RhF6 on Rh(111) with 7.9 preadsorbed CO per nm², surface cell area 1.01 nm²; rev-vdW-DF2; shortest F–Rh bond length between adsorbate and surface: 2.09 Å; longest Rh-F bond length in the adsorbate: 2.01 Å